Calculated properties

diamond cubic silicon, ($\mathrm{Cr_{i}}$–$\mathrm{Au_{Si}}$) defect complex, charge 0, spin 3/2, about C3v symmetry, nucleus: Cr with 9 Si at 2.51 to 2.75 Å and 1 Au at 2.61 Å, part of the defect and with the most spin by HSE (remark: not checked against measurements; may be spin-contaminated; sensitive to the k-mesh) → quadrupole coupling eQVzz/h of ⁵³Cr 6.85 MHz, field-gradient asymmetry η 0.00
ordered Hf$_{0.5}$Zr$_{0.5}$O$_2$ in Pc, No. 7, point defect $\mathrm{Cr_{Hf}}$, polar orthorhombic phase, Hf and Zr in alternate (001) planes, charge +1, spin 1/2, about C1 symmetry, nucleus: Cr with 6 O at 1.61 to 2.13 Å, part of the defect and with the most spin by DD-PBE0 on HSE06 geometries (remark: not checked against measurements; may be spin-contaminated) → quadrupole coupling eQVzz/h of ⁵³Cr -18.0 MHz